Calculated properties

Q: What does r2SCAN+rVV10 give for C2H6Se2 (Fdd2)?
A: The formation energy per atom is -0.1 eV per atom.

Q: What does HSE06 give for triclinic Bi2CeNpO8 (No. 2)?
A: The calculated E_gap is 2.0 eV.

Q: What does r2SCAN give for the 193Ir nuclear gamma resonance (NGR) spectrum of cubic IrMgNiTa (No. 216)?
A: The Ir Mössbauer isomer shift with respect to iridium metal is 1.81 mm/s.

Q: What does r2SCAN give for orthorhombic Nb3O12RbTe2 (No. 57)?
A: The Rb-site V_zz is 2.70 ×10²¹ V/m², the Rb-site field-gradient asymmetry parameter is 0.67, the magnitude of the Rb quadrupole coupling constant is 8.71 MHz, the position of the highest-frequency peak in the rubidium NQR spectrum is 4.68 MHz, the Te-site V_zz is -45.4 ×10²¹ V/m² and the Te-site field-gradient asymmetry parameter is 0.10.

Task: estimate the r2SCAN+rVV10 result for orthorhombic Bi2Cs2GaRb (No. 72).
Answer: formation energy per atom -0.5 eV per atom

Q: What does r2SCAN give for tetragonal CuNi4Pd5 (No. 123)?
A: The σ_abs/V for a small spherical nanoparticle in water at λ = 400–700 nm is 17 μm²/μm³ and the σ_abs/V for a small spherical nanoparticle in water at λ = 700–1350 nm is 3.3 μm²/μm³.

Task: estimate the r2SCAN result for monoclinic strontium stannate (No. 14).
Answer: average QTAIM atomic volume of Sr 16.8 Å^3, average QTAIM atomic volume of Sn 10.3 Å^3 and average QTAIM atomic volume of O 14.2 Å^3

Q: What does r2SCAN give for orthorhombic Mo2Si5Ti4 (No. 72)?
A: The mean net atomic charge of Ti from Bader analysis is 1.22 e, the mean net atomic charge of Mo from Bader analysis is 0.03 e and the mean net atomic charge of Si from Bader analysis is -0.99 e.